Relaxed structures from a DFT study of the reaction Cr(CO)6 → Cr(CO)5* + CO (neutral ligand's displacement) on hydroxylated α-Al2O3(0001), with 15.3 bridging OH per nm²

They can include metastable forms and reference structures, such as a clean host or a free molecule. Learned potentials proposed many of the starting structures, and made any amorphous part.

A slab (Al49C6CrH21O90), relaxed in r2SCAN+rVV10 with the first 35 atoms held:
167
Lattice="12.5758 0 0 -6.2879 10.891 0 0 0 27.5" pbc="T T F"
Al 0.001 0 6
Al 8.085 1.556 6
Al 3.594 3.112 6
Al -0.897 4.668 6
Al 7.187 6.224 6
Al 2.696 7.78 6
Al -1.796 9.335 6
O 11.002 0.59 6.137
O 1.299 1.069 6.137
O 3.871 1.453 6.137
O 6.511 2.146 6.137
O 9.383 2.625 6.137
O -0.621 3.009 6.137
O 2.019 3.702 6.137
O 4.892 4.181 6.137
O 7.464 4.565 6.137
O -2.472 5.258 6.137
O 0.401 5.737 6.137
O 2.972 6.121 6.137
O 5.612 6.814 6.137
O -4.091 7.293 6.137
O -1.519 7.677 6.137
O 1.121 8.369 6.137
O 3.994 8.848 6.137
O 6.565 9.233 6.137
O -3.37 9.925 6.137
O -0.498 10.404 6.137
O 2.074 10.789 6.137
Al 5.391 1.038 7.002
Al 0.899 2.594 7.002
Al 8.984 4.149 7.002
Al 4.492 5.705 7.002
Al 0.001 7.261 7.002
Al -4.491 8.817 7.002
Al 3.594 10.373 7.002
Al 2.695 0.519 7.281
Al 10.78 2.075 7.281
Al 6.289 3.631 7.281
Al 1.797 5.187 7.28
Al -2.694 6.743 7.28
Al 5.39 8.299 7.281
Al 0.899 9.854 7.281
O 4.275 0.065 8.281
O 6.789 0.559 8.278
O 9.597 0.933 8.279
O -0.216 1.621 8.28
O 2.297 2.115 8.278
O 5.106 2.489 8.279
O 7.868 3.177 8.281
O 10.382 3.671 8.278
O 0.615 4.045 8.278
O 3.377 4.732 8.28
O 5.891 5.226 8.278
O 8.699 5.6 8.279
O -1.115 6.289 8.279
O 1.399 6.783 8.277
O 4.208 7.156 8.278
O 6.971 7.845 8.279
O -3.092 8.339 8.277
O -0.283 8.712 8.279
O 2.478 9.4 8.281
O 4.992 9.894 8.278
O -4.775 10.268 8.278
Al -0.897 4.667 9.148
Al 7.187 6.222 9.15
Al 8.086 1.554 9.152
Al 3.595 3.11 9.151
Al 2.696 7.778 9.151
Al -1.796 9.334 9.152
Al -6.286 10.889 9.151
Al 5.387 1.037 9.612
Al 0.896 2.593 9.611
Al 8.98 4.149 9.611
Al 4.49 5.706 9.61
Al -0.003 7.264 9.61
Al -4.493 8.818 9.611
Al 3.59 10.374 9.611
O 8.36 0.12 10.464
O 11.186 0.478 10.468
O 1.112 0.963 10.466
O 3.868 1.677 10.464
O 6.694 2.034 10.468
O 9.197 2.52 10.467
O -0.622 3.233 10.462
O 2.203 3.591 10.467
O 4.704 4.077 10.469
O 7.462 4.788 10.464
O -2.289 5.145 10.467
O 0.213 5.635 10.464
O 2.97 6.342 10.461
O 5.799 6.701 10.462
O 8.299 7.188 10.466
O -1.523 7.899 10.461
O 1.306 8.254 10.471
O 3.806 8.743 10.464
O 6.563 9.456 10.462
O -3.187 9.812 10.468
O -0.685 10.299 10.466
Al 2.696 0.516 11.389
Al 10.781 2.073 11.386
Al 6.289 3.629 11.387
Al 1.797 5.186 11.377
Al -2.695 6.741 11.387
Al 5.391 8.297 11.382
Al 0.9 9.853 11.389
Al 12.553 0.02 11.724
Al 8.062 1.575 11.724
Al 3.57 3.129 11.723
Al -0.923 4.687 11.716
Al 7.164 6.244 11.72
Al 2.676 7.801 11.724
Al -1.818 9.355 11.723
O 4.222 7.32 12.548
O 6.936 0.443 12.609
O 9.604 1.1 12.569
O -0.423 1.542 12.629
O 2.438 2.001 12.599
O 5.112 2.654 12.567
O 7.66 3.097 12.63
O -2.041 3.554 12.612
O 0.621 4.216 12.561
O 3.174 4.652 12.638
O 6.036 5.112 12.609
H 3.937 5.257 12.638
O 8.704 5.766 12.569
O -1.321 6.206 12.627
O 1.567 6.659 12.63
H -0.576 6.829 12.65
O 6.763 7.765 12.627
O -2.938 8.22 12.614
O -0.273 8.873 12.556
O 2.272 9.319 12.633
O 5.138 9.778 12.605
O -4.769 10.432 12.567
O -2.221 10.875 12.628
H 4.818 0.6 12.653
H 0.335 2.152 12.655
H 8.412 3.713 12.653
H 7.514 8.381 12.65
H 3.028 9.932 12.654
H 7.323 0.153 13.438
H -1.633 3.26 13.429
H 6.428 4.833 13.44
H 2.032 6.329 13.404
H -2.537 7.938 13.439
H 5.517 9.488 13.438
H 9.771 1.361 13.474
H 2.792 1.735 13.45
H 5.287 2.902 13.474
H 0.766 4.516 13.457
H 8.868 6.036 13.472
H 4.429 7.506 13.462
H -0.1 9.078 13.474
H -4.597 10.68 13.475
O -0.135 7.461 15.319
O 1.483 3.139 15.424
O 4.233 6.546 15.47
C 0.583 6.779 15.886
C 1.566 4.139 15.968
C 3.275 6.237 16.011
Cr 1.733 5.734 16.989
C 0.207 5.218 17.987
C 1.951 7.264 18.079
C 2.832 4.778 18.194
O -0.712 4.904 18.587
O 2.091 8.184 18.741
O 3.492 4.206 18.93

A slab (Al49C6CrH21O90), relaxed in r2SCAN+rVV10 with the first 35 atoms held:
167
Lattice="12.5758 0 0 -6.2879 10.891 0 0 0 27.5" pbc="T T F"
Al 0.001 0 6
Al 8.085 1.556 6
Al 3.594 3.112 6
Al -0.897 4.668 6
Al 7.187 6.224 6
Al 2.696 7.78 6
Al -1.796 9.335 6
O 11.002 0.59 6.137
O 1.299 1.069 6.137
O 3.871 1.453 6.137
O 6.511 2.146 6.137
O 9.383 2.625 6.137
O -0.621 3.009 6.137
O 2.019 3.702 6.137
O 4.892 4.181 6.137
O 7.464 4.565 6.137
O -2.472 5.258 6.137
O 0.401 5.737 6.137
O 2.972 6.121 6.137
O 5.612 6.814 6.137
O -4.091 7.293 6.137
O -1.519 7.677 6.137
O 1.121 8.369 6.137
O 3.994 8.848 6.137
O 6.565 9.233 6.137
O -3.37 9.925 6.137
O -0.498 10.404 6.137
O 2.074 10.788 6.137
Al 5.39 1.038 7.002
Al 0.899 2.594 7.002
Al 8.984 4.149 7.002
Al 4.492 5.705 7.002
Al 0.001 7.261 7.002
Al -4.49 8.817 7.002
Al 3.594 10.373 7.002
Al 2.695 0.519 7.281
Al 10.78 2.075 7.281
Al 6.289 3.631 7.281
Al 1.797 5.187 7.281
Al -2.694 6.743 7.281
Al 5.39 8.299 7.281
Al 0.899 9.854 7.281
O 4.275 0.066 8.28
O 6.789 0.559 8.278
O 9.597 0.933 8.28
O -0.216 1.621 8.281
O 2.297 2.115 8.278
O 5.106 2.489 8.279
O 7.869 3.177 8.281
O 10.382 3.671 8.279
O 0.615 4.045 8.279
O 3.377 4.733 8.28
O 5.891 5.226 8.277
O 8.7 5.6 8.279
O -1.115 6.289 8.28
O 1.399 6.783 8.279
O 4.208 7.156 8.279
O 6.971 7.845 8.28
O -3.092 8.339 8.278
O -0.283 8.712 8.279
O 2.478 9.4 8.281
O 4.992 9.894 8.278
O -4.775 10.268 8.279
Al -1.795 9.335 9.149
Al 8.085 1.555 9.151
Al 3.594 3.11 9.151
Al -0.897 4.666 9.151
Al 7.188 6.222 9.15
Al 2.697 7.778 9.152
Al -6.287 10.89 9.151
Al 5.387 1.038 9.611
Al 0.895 2.593 9.612
Al 8.981 4.15 9.612
Al 4.489 5.706 9.61
Al -0.002 7.263 9.612
Al -4.494 8.817 9.611
Al 3.59 10.374 9.612
O 8.36 0.119 10.467
O 11.185 0.478 10.468
O 1.111 0.964 10.467
O 3.868 1.677 10.463
O 6.695 2.034 10.467
O 9.197 2.52 10.467
O -0.623 3.232 10.463
O 2.203 3.59 10.467
O 4.705 4.077 10.466
O 7.463 4.788 10.464
O -2.288 5.145 10.47
O 0.213 5.633 10.465
O 2.97 6.344 10.461
O 5.798 6.7 10.464
O 8.299 7.188 10.465
O -1.521 7.9 10.463
O 1.303 8.256 10.475
O 3.805 8.744 10.466
O 6.563 9.456 10.462
O -3.188 9.813 10.466
O -0.685 10.299 10.463
Al 2.695 0.518 11.386
Al 10.781 2.073 11.387
Al 6.289 3.629 11.385
Al 1.796 5.185 11.381
Al -2.693 6.741 11.386
Al 5.391 8.296 11.383
Al 0.898 9.851 11.392
Al 12.552 0.018 11.724
Al 8.063 1.575 11.722
Al 3.57 3.132 11.722
Al -0.919 4.688 11.724
Al 7.165 6.244 11.721
Al 2.676 7.8 11.725
Al -1.82 9.355 11.717
O 6.932 0.445 12.603
H 4.821 0.6 12.646
O 9.603 1.1 12.572
O -0.423 1.541 12.63
O 2.446 1.999 12.61
O 5.112 2.656 12.568
O 7.662 3.096 12.63
O -2.042 3.554 12.613
O 0.623 4.215 12.567
O 3.173 4.656 12.628
O 6.042 5.11 12.611
H 3.93 5.268 12.638
O 8.706 5.766 12.568
O -1.321 6.21 12.631
O 1.557 6.665 12.616
O 4.22 7.316 12.557
O 6.762 7.764 12.626
O -2.944 8.222 12.609
O -0.283 8.883 12.574
O 2.274 9.318 12.641
O 5.137 9.776 12.605
O -4.769 10.433 12.567
O -2.22 10.876 12.627
H 0.331 2.155 12.651
H 8.415 3.711 12.65
H -0.568 6.825 12.656
H 7.513 8.381 12.651
H 3.026 9.935 12.654
H 7.293 0.175 13.45
H 2.843 1.712 13.436
H -1.636 3.268 13.435
H 6.446 4.821 13.432
H 1.986 6.329 13.406
H -2.539 7.937 13.432
H 5.508 9.492 13.443
H 9.766 1.376 13.473
H 5.279 2.917 13.472
H 0.782 4.479 13.473
H 8.871 6.033 13.472
H 4.421 7.568 13.457
H -0.155 9.212 13.464
H -4.602 10.688 13.473
O 1.074 5.532 15.527
O 4.422 8.382 15.476
O 0.379 9.858 15.466
C 1.408 6.443 16.129
C 3.483 8.198 16.101
C 0.977 9.114 16.095
Cr 1.957 7.919 17.183
C 2.953 6.732 18.277
C 0.429 7.674 18.279
C 2.494 9.37 18.278
O 3.555 6.018 18.932
O -0.493 7.53 18.936
O 2.818 10.243 18.937

A slab (Al49C5CrH21O89), relaxed in r2SCAN+rVV10 with the first 35 atoms held:
165
Lattice="12.5758 0 0 -6.2879 10.891 0 0 0 27.5" pbc="T T F"
Al 0.001 0 6
Al 8.085 1.556 6
Al 3.594 3.112 6
Al -0.897 4.668 6
Al 7.187 6.224 6
Al 2.696 7.78 6
Al -1.796 9.335 6
O 11.002 0.59 6.137
O 1.299 1.069 6.137
O 3.871 1.453 6.137
O 6.511 2.146 6.137
O 9.383 2.625 6.137
O -0.621 3.009 6.137
O 2.019 3.702 6.137
O 4.892 4.181 6.137
O 7.464 4.565 6.137
O -2.472 5.258 6.137
O 0.401 5.737 6.137
O 2.972 6.121 6.137
O 5.612 6.814 6.137
O -4.091 7.293 6.137
O -1.519 7.677 6.137
O 1.121 8.369 6.137
O 3.994 8.848 6.137
O 6.565 9.233 6.137
O -3.37 9.925 6.137
O -0.498 10.404 6.137
O 2.074 10.789 6.137
Al 5.391 1.038 7.002
Al 0.899 2.594 7.002
Al 8.984 4.149 7.002
Al 4.492 5.705 7.002
Al 0.001 7.261 7.002
Al -4.491 8.817 7.002
Al 3.594 10.373 7.002
Al 2.695 0.519 7.282
Al 10.78 2.074 7.281
Al 6.29 3.631 7.281
Al 1.798 5.186 7.281
Al -2.695 6.743 7.28
Al 5.391 8.299 7.281
Al 0.899 9.855 7.279
O 4.275 0.066 8.279
O 6.788 0.558 8.274
O 9.598 0.932 8.277
O -0.215 1.623 8.28
O 2.296 2.122 8.286
O 5.107 2.493 8.282
O 7.871 3.177 8.277
O 10.383 3.671 8.276
O 0.62 4.045 8.285
O 3.376 4.729 8.288
O 5.887 5.223 8.283
O 8.698 5.6 8.277
O -1.115 6.289 8.277
O 1.401 6.781 8.277
O 4.206 7.153 8.28
O 6.969 7.843 8.279
O -3.093 8.338 8.276
O -0.284 8.712 8.277
O 2.479 9.401 8.276
O 4.993 9.894 8.275
O -4.775 10.269 8.277
Al 8.086 1.554 9.148
Al -0.899 4.667 9.147
Al 2.695 7.781 9.145
Al -1.797 9.334 9.15
Al 0.001 0 9.15
Al 3.598 3.108 9.16
Al 7.188 6.222 9.153
Al 5.39 1.038 9.611
Al 0.898 2.597 9.618
Al 8.981 4.147 9.61
Al 4.49 5.705 9.613
Al -0.006 7.266 9.607
Al -4.495 8.814 9.61
Al 3.592 10.374 9.61
O 8.36 0.118 10.461
O 11.187 0.477 10.463
O 1.114 0.967 10.464
O 3.862 1.676 10.452
O 6.706 2.034 10.451
O 9.202 2.518 10.463
O -0.621 3.234 10.464
O 2.208 3.599 10.512
O 4.69 4.082 10.497
O 7.461 4.788 10.459
O -2.291 5.144 10.463
O 0.206 5.634 10.454
O 2.975 6.327 10.478
O 5.796 6.699 10.466
O 8.298 7.184 10.463
O -1.524 7.898 10.46
O 1.309 8.258 10.455
O 3.809 8.74 10.456
O 6.564 9.457 10.459
O -3.187 9.809 10.463
O -0.685 10.298 10.465
Al 2.696 0.51 11.376
Al 10.782 2.07 11.39
Al 6.301 3.632 11.38
Al 1.769 5.198 11.379
Al -2.698 6.738 11.39
Al 5.396 8.297 11.385
Al 0.899 9.851 11.386
Al 12.555 0.018 11.722
Al 8.07 1.573 11.717
Al 3.586 3.115 11.746
Al -0.932 4.684 11.715
Al 7.163 6.244 11.729
Al 2.681 7.807 11.71
Al -1.819 9.344 11.722
O 5.149 2.647 12.515
O 6.929 0.452 12.605
H 4.85 0.563 12.611
O 9.605 1.094 12.563
O -0.428 1.538 12.619
O 2.474 1.983 12.623
O 7.663 3.093 12.621
O -2.047 3.552 12.607
O 0.617 4.232 12.573
O 6.031 5.112 12.602
O 8.704 5.763 12.566
O -1.323 6.205 12.62
O 1.548 6.669 12.566
H -0.578 6.829 12.644
O 4.212 7.331 12.567
O 6.763 7.768 12.617
O -2.948 8.219 12.604
O -0.274 8.874 12.558
O 2.269 9.32 12.619
O 5.14 9.777 12.604
O -4.766 10.44 12.566
O -2.214 10.87 12.618
H 0.32 2.153 12.673
H 8.416 3.707 12.662
H 3.966 5.238 12.702
H 7.515 8.382 12.651
H 3.018 9.94 12.652
O 3.202 4.63 12.787
H 7.299 0.17 13.446
H 2.896 1.632 13.412
H 5.502 2.515 13.39
H -1.673 3.28 13.449
H 6.382 4.81 13.443
H 1.9 6.431 13.429
H 5.518 9.507 13.446
H 9.78 1.324 13.475
H 0.713 4.579 13.462
H 8.87 5.998 13.478
H 4.375 7.656 13.452
H -2.587 7.951 13.452
H -0.094 9.073 13.477
H -4.622 10.694 13.477
C 1.77 3.156 15.131
Cr 3.038 4.567 15.078
C 4.317 5.953 15.226
O 1.025 2.309 15.335
C 4.418 3.305 15.273
C 1.645 5.812 15.383
O 5.079 6.778 15.463
O 5.238 2.551 15.561
O 0.833 6.524 15.781
C 3.021 4.513 16.899
O 3.014 4.478 18.051
